First-principles data

We ran DFT (r2SCAN) on bcc Cr and found that its F_vib including zero-point energy at 50 K is 44 meV per atom, its F_vib including zero-point energy at 100 K is 43 meV per atom, its F_vib including zero-point energy at 200 K is 32 meV per atom, its F_vib including zero-point energy at 298 K is 12 meV per atom, its F_vib including zero-point energy at 600 K is -90 meV per atom and its F_vib including zero-point energy at 1000 K is -284 meV per atom.
When Cu2CdSiTe2Se2 (Fmm2) is calculated with r²SCAN+rVV10, the F_vib including zero-point energy at 50 K is 27 meV per atom, the F_vib including zero-point energy at 100 K is 21 meV per atom, the F_vib including zero-point energy at 200 K is -3 meV per atom, the F_vib including zero-point energy at 298 K is -38 meV per atom, the F_vib including zero-point energy at 600 K is -188 meV per atom and the F_vib including zero-point energy at 1000 K is -447 meV per atom.
When CdCl2-type NiCl2 (R-3m) is calculated with r²SCAN+U+rVV10, the F_vib including zero-point energy at 50 K is 36 meV per atom, the F_vib including zero-point energy at 100 K is 34 meV per atom, the F_vib including zero-point energy at 200 K is 19 meV per atom, the F_vib including zero-point energy at 298 K is -7 meV per atom, the F_vib including zero-point energy at 600 K is -127 meV per atom and the F_vib including zero-point energy at 1000 K is -346 meV per atom.
When Zr3Si (P42/n) is calculated with DFT (r2SCAN), the F_vib including zero-point energy at 50 K is 34 meV per atom, the F_vib including zero-point energy at 100 K is 31 meV per atom, the F_vib including zero-point energy at 200 K is 13 meV per atom, the F_vib including zero-point energy at 298 K is -14 meV per atom, the F_vib including zero-point energy at 600 K is -142 meV per atom and the F_vib including zero-point energy at 1000 K is -370 meV per atom.
When LiSrAlF6 (P-31c) is calculated with DFT (r2SCAN), the F_vib including zero-point energy at 50 K is 58 meV per atom, the F_vib including zero-point energy at 100 K is 56 meV per atom, the F_vib including zero-point energy at 200 K is 45 meV per atom, the F_vib including zero-point energy at 298 K is 26 meV per atom, the F_vib including zero-point energy at 600 K is -70 meV per atom and the F_vib including zero-point energy at 1000 K is -254 meV per atom.
When MgAsS3 (C2/m) is calculated with r²SCAN+rVV10, the F_vib including zero-point energy at 50 K is 43 meV per atom, the F_vib including zero-point energy at 100 K is 41 meV per atom, the F_vib including zero-point energy at 200 K is 27 meV per atom, the F_vib including zero-point energy at 298 K is 3 meV per atom, the F_vib including zero-point energy at 600 K is -109 meV per atom and the F_vib including zero-point energy at 1000 K is -317 meV per atom.
When Ba2CaWN4 (Fddd) is calculated with DFT (r2SCAN), the F_vib including zero-point energy at 50 K is 54 meV per atom, the F_vib including zero-point energy at 100 K is 51 meV per atom, the F_vib including zero-point energy at 200 K is 35 meV per atom, the F_vib including zero-point energy at 298 K is 10 meV per atom, the F_vib including zero-point energy at 600 K is -104 meV per atom and the F_vib including zero-point energy at 1000 K is -311 meV per atom.
We ran DFT (r2SCAN) on Pb(OH)Br (Pnma) and found that its F_vib including zero-point energy at 50 K is 96 meV per atom, its F_vib including zero-point energy at 100 K is 90 meV per atom, its F_vib including zero-point energy at 200 K is 68 meV per atom, its F_vib including zero-point energy at 298 K is 37 meV per atom, its F_vib including zero-point energy at 600 K is -92 meV per atom and its F_vib including zero-point energy at 1000 K is -317 meV per atom.
When Mo2C (P-31m) is calculated with DFT (r2SCAN), the F_vib including zero-point energy at 50 K is 60 meV per atom, the F_vib including zero-point energy at 100 K is 58 meV per atom, the F_vib including zero-point energy at 200 K is 47 meV per atom, the F_vib including zero-point energy at 298 K is 28 meV per atom, the F_vib including zero-point energy at 600 K is -69 meV per atom and the F_vib including zero-point energy at 1000 K is -253 meV per atom.
We ran r²SCAN+rVV10 on Li(O2)4 (R-3m) and found that its F_vib including zero-point energy at 50 K is 69 meV per atom, its F_vib including zero-point energy at 100 K is 66 meV per atom, its F_vib including zero-point energy at 200 K is 51 meV per atom, its F_vib including zero-point energy at 298 K is 28 meV per atom, its F_vib including zero-point energy at 600 K is -80 meV per atom and its F_vib including zero-point energy at 1000 K is -278 meV per atom.
When ScAuSi (P-6m2) is calculated with DFT (r2SCAN), the F_vib including zero-point energy at 50 K is 36 meV per atom, the F_vib including zero-point energy at 100 K is 32 meV per atom, the F_vib including zero-point energy at 200 K is 15 meV per atom, the F_vib including zero-point energy at 298 K is -13 meV per atom, the F_vib including zero-point energy at 600 K is -140 meV per atom and the F_vib including zero-point energy at 1000 K is -367 meV per atom.
When K4CdAs2 (R-3m) is calculated with r²SCAN+rVV10, the F_vib including zero-point energy at 50 K is 18 meV per atom, the F_vib including zero-point energy at 100 K is 10 meV per atom, the F_vib including zero-point energy at 200 K is -20 meV per atom, the F_vib including zero-point energy at 298 K is -62 meV per atom, the F_vib including zero-point energy at 600 K is -235 meV per atom and the F_vib including zero-point energy at 1000 K is -525 meV per atom.
We ran r²SCAN+rVV10 on MgSb2S4 (C2/m) and found that its F_vib including zero-point energy at 50 K is 35 meV per atom, its F_vib including zero-point energy at 100 K is 32 meV per atom, its F_vib including zero-point energy at 200 K is 14 meV per atom, its F_vib including zero-point energy at 298 K is -14 meV per atom, its F_vib including zero-point energy at 600 K is -142 meV per atom and its F_vib including zero-point energy at 1000 K is -370 meV per atom.
We ran r²SCAN+rVV10 on CrO2F2 (P21/c) and found that its F_vib including zero-point energy at 50 K is 74 meV per atom, its F_vib including zero-point energy at 100 K is 71 meV per atom, its F_vib including zero-point energy at 200 K is 60 meV per atom, its F_vib including zero-point energy at 298 K is 41 meV per atom, its F_vib including zero-point energy at 600 K is -50 meV per atom and its F_vib including zero-point energy at 1000 K is -226 meV per atom.
When Zr3Ni3Sb4 (I-43d) is calculated with DFT (r2SCAN), the F_vib including zero-point energy at 50 K is 29 meV per atom, the F_vib including zero-point energy at 100 K is 25 meV per atom, the F_vib including zero-point energy at 200 K is 6 meV per atom, the F_vib including zero-point energy at 298 K is -24 meV per atom, the F_vib including zero-point energy at 600 K is -161 meV per atom and the F_vib including zero-point energy at 1000 K is -401 meV per atom.
We ran DFT (r2SCAN) on BeB2C2 (Pmmn) and found that its F_vib including zero-point energy at 50 K is 136 meV per atom, its F_vib including zero-point energy at 100 K is 136 meV per atom, its F_vib including zero-point energy at 200 K is 135 meV per atom, its F_vib including zero-point energy at 298 K is 130 meV per atom, its F_vib including zero-point energy at 600 K is 93 meV per atom and its F_vib including zero-point energy at 1000 K is -1 meV per atom.
When SrGeIrO6 (P-31c) is calculated with DFT (r2SCAN), the F_vib including zero-point energy at 50 K is 70 meV per atom, the F_vib including zero-point energy at 100 K is 68 meV per atom, the F_vib including zero-point energy at 200 K is 59 meV per atom, the F_vib including zero-point energy at 298 K is 42 meV per atom, the F_vib including zero-point energy at 600 K is -43 meV per atom and the F_vib including zero-point energy at 1000 K is -211 meV per atom.
We ran r²SCAN+rVV10 on CuAl2Cl8 (P2_1/c) and found that its F_vib including zero-point energy at 50 K is 37 meV per atom, its F_vib including zero-point energy at 100 K is 32 meV per atom, its F_vib including zero-point energy at 200 K is 12 meV per atom, its F_vib including zero-point energy at 298 K is -19 meV per atom, its F_vib including zero-point energy at 600 K is -154 meV per atom and its F_vib including zero-point energy at 1000 K is -392 meV per atom.
When BaPtRuO6 (P312) is calculated with DFT (r2SCAN), the F_vib including zero-point energy at 50 K is 62 meV per atom, the F_vib including zero-point energy at 100 K is 60 meV per atom, the F_vib including zero-point energy at 200 K is 49 meV per atom, the F_vib including zero-point energy at 298 K is 29 meV per atom, the F_vib including zero-point energy at 600 K is -66 meV per atom and the F_vib including zero-point energy at 1000 K is -247 meV per atom.
When La6TeO12 (R-3) is calculated with DFT (r2SCAN), the F_vib including zero-point energy at 50 K is 54 meV per atom, the F_vib including zero-point energy at 100 K is 52 meV per atom, the F_vib including zero-point energy at 200 K is 41 meV per atom, the F_vib including zero-point energy at 298 K is 20 meV per atom, the F_vib including zero-point energy at 600 K is -79 meV per atom and the F_vib including zero-point energy at 1000 K is -269 meV per atom.
We ran DFT (r2SCAN) on LiGeNbO5 (Pnma) and found that its F_vib including zero-point energy at 50 K is 73 meV per atom, its F_vib including zero-point energy at 100 K is 71 meV per atom, its F_vib including zero-point energy at 200 K is 63 meV per atom, its F_vib including zero-point energy at 298 K is 47 meV per atom, its F_vib including zero-point energy at 600 K is -36 meV per atom and its F_vib including zero-point energy at 1000 K is -200 meV per atom.
We ran DFT (r2SCAN) on CsRe(H3PO4)(HPO4)2 (P-1) and found that its F_vib including zero-point energy at 50 K is 136 meV per atom, its F_vib including zero-point energy at 100 K is 134 meV per atom, its F_vib including zero-point energy at 200 K is 125 meV per atom, its F_vib including zero-point energy at 298 K is 111 meV per atom, its F_vib including zero-point energy at 600 K is 41 meV per atom and its F_vib including zero-point energy at 1000 K is -98 meV per atom.
We ran DFT (r2SCAN) on Al2GeO4 (Ama2) and found that its F_vib including zero-point energy at 50 K is 81 meV per atom, its F_vib including zero-point energy at 100 K is 79 meV per atom, its F_vib including zero-point energy at 200 K is 72 meV per atom, its F_vib including zero-point energy at 298 K is 58 meV per atom, its F_vib including zero-point energy at 600 K is -18 meV per atom and its F_vib including zero-point energy at 1000 K is -173 meV per atom.
When FeGaIrO6 (P-31c) is calculated with r²SCAN+U, the F_vib including zero-point energy at 50 K is 71 meV per atom, the F_vib including zero-point energy at 100 K is 70 meV per atom, the F_vib including zero-point energy at 200 K is 62 meV per atom, the F_vib including zero-point energy at 298 K is 48 meV per atom, the F_vib including zero-point energy at 600 K is -31 meV per atom and the F_vib including zero-point energy at 1000 K is -191 meV per atom.
We ran DFT (r2SCAN) on Cu2MgSiTeSe3 (Cm) and found that its F_vib including zero-point energy at 50 K is 31 meV per atom, its F_vib including zero-point energy at 100 K is 26 meV per atom, its F_vib including zero-point energy at 200 K is 5 meV per atom, its F_vib including zero-point energy at 298 K is -26 meV per atom, its F_vib including zero-point energy at 600 K is -166 meV per atom and its F_vib including zero-point energy at 1000 K is -410 meV per atom.
When NbFeAs (Pnma) is calculated with DFT (r2SCAN), the F_vib including zero-point energy at 50 K is 34 meV per atom, the F_vib including zero-point energy at 100 K is 31 meV per atom, the F_vib including zero-point energy at 200 K is 14 meV per atom, the F_vib including zero-point energy at 298 K is -13 meV per atom, the F_vib including zero-point energy at 600 K is -139 meV per atom and the F_vib including zero-point energy at 1000 K is -366 meV per atom.
We ran DFT (r2SCAN) on Mg3MoO6 (R-3) and found that its F_vib including zero-point energy at 50 K is 71 meV per atom, its F_vib including zero-point energy at 100 K is 70 meV per atom, its F_vib including zero-point energy at 200 K is 63 meV per atom, its F_vib including zero-point energy at 298 K is 49 meV per atom, its F_vib including zero-point energy at 600 K is -28 meV per atom and its F_vib including zero-point energy at 1000 K is -186 meV per atom.
When Sr2P2Se6 (P21/c) is calculated with r²SCAN+rVV10, the F_vib including zero-point energy at 50 K is 32 meV per atom, the F_vib including zero-point energy at 100 K is 27 meV per atom, the F_vib including zero-point energy at 200 K is 4 meV per atom, the F_vib including zero-point energy at 298 K is -28 meV per atom, the F_vib including zero-point energy at 600 K is -171 meV per atom and the F_vib including zero-point energy at 1000 K is -419 meV per atom.
We ran DFT (r2SCAN) on cattierite (CoS2) and found that its F_vib including zero-point energy at 50 K is 49 meV per atom, its F_vib including zero-point energy at 100 K is 48 meV per atom, its F_vib including zero-point energy at 200 K is 39 meV per atom, its F_vib including zero-point energy at 298 K is 20 meV per atom, its F_vib including zero-point energy at 600 K is -76 meV per atom and its F_vib including zero-point energy at 1000 K is -262 meV per atom.
When K2SiAs2 (Ibam) is calculated with r²SCAN+rVV10, the F_vib including zero-point energy at 50 K is 30 meV per atom, the F_vib including zero-point energy at 100 K is 25 meV per atom, the F_vib including zero-point energy at 200 K is 2 meV per atom, the F_vib including zero-point energy at 298 K is -31 meV per atom, the F_vib including zero-point energy at 600 K is -174 meV per atom and the F_vib including zero-point energy at 1000 K is -424 meV per atom.
When K8TiAs4 (Fd-3m) is calculated with r²SCAN+rVV10, the F_vib including zero-point energy at 50 K is 21 meV per atom, the F_vib including zero-point energy at 100 K is 15 meV per atom, the F_vib including zero-point energy at 200 K is -10 meV per atom, the F_vib including zero-point energy at 298 K is -48 meV per atom, the F_vib including zero-point energy at 600 K is -207 meV per atom and the F_vib including zero-point energy at 1000 K is -477 meV per atom.
When BaGe2P2 (P4_2mc) is calculated with DFT (r2SCAN), the F_vib including zero-point energy at 50 K is 34 meV per atom, the F_vib including zero-point energy at 100 K is 30 meV per atom, the F_vib including zero-point energy at 200 K is 11 meV per atom, the F_vib including zero-point energy at 298 K is -18 meV per atom, the F_vib including zero-point energy at 600 K is -151 meV per atom and the F_vib including zero-point energy at 1000 K is -385 meV per atom.